Hf3Rh2NiInAl2 (space group Cm), neutral hafnium on the aluminum site (Hf_Al), 27-atom simulation cell, with respect to the elemental phases
functional: HSE06
remark: doubtful: it includes the strain energy of another functional's geometry
E_form: 1.44 eV

Ta3Nb8 (space group C2/m), neutral tantalum on the niobium site (Ta_Nb) (next to 3 Nb and 5 Ta), tantalum-rich, 33 atoms/cell
functional: r²SCAN+SOC
remark: doubtful: it includes the strain energy of another functional's geometry
E_form: 0.00 eV

Hf5MnSb2 (space group C2/c), neutral manganese on the antimony site (Mn_Sb), 32-atom simulation cell, with respect to the elemental phases
functional: SevenNet-l3i5 (machine-learned potential)
E_form: 1.26 eV

In7P6Sb (space group P1), neutral phosphorus vacancy (V_P) (site 1 of 6), 28-atom simulation cell, with respect to the elemental phases
functional: r2SCAN
E_form: 2.96 eV

NbW2SnS8 (space group P3m1), neutral sulfur vacancy (V_S) (site 4 of 8), 36-atom simulation cell, with respect to the elemental phases
functional: mBEEF
remark: doubtful: it includes the strain energy of another functional's geometry
E_form: 1.80 eV

Pt13Ni3 (space group Amm2), neutral Ni vacancy (next to 1 Ni and 11 Pt), 32-atom cell, Ni-rich
functional: HSE06
remark: doubtful: it includes the strain energy of another functional's geometry
E_form: 1.41 eV

Cs2InCl5 (space group I4mm), neutral cesium vacancy (V_Cs), 32-atom simulation cell, with respect to the elemental phases
functional: PBEsol
E_form: 5.48 eV

GaBP2 (space group P-4m2), neutral hydrogen at an interstitial site (H_i), 32-atom simulation cell, with respect to the elemental phases
functional: PBEsol
E_form: 1.28 eV

Y3O (space group P6322), neutral O interstitial, 24-atom cell, Y-rich
functional: MACE-MPA-0 (machine-learned potential)
E_form: 0.07 eV

Hf4AlGe7 (space group C2), neutral Ge-on-Al antisite, 48-atom cell, from the pure elements
functional: HSE06
remark: doubtful: it includes the strain energy of another functional's geometry
E_form: 0.26 eV

La2Pt3AgSn4 (space group P-4m2), neutral tin vacancy (V_Sn) (site 1 of 3), 30-atom simulation cell, with respect to the elemental phases
functional: r2SCAN
E_form: 2.07 eV

NaCaCrH6 (space group F-43m), neutral chromium vacancy (V_Cr), 36-atom simulation cell, with respect to the elemental phases
functional: LDA
remark: doubtful: it includes the strain energy of another functional's geometry
E_form: 1.20 eV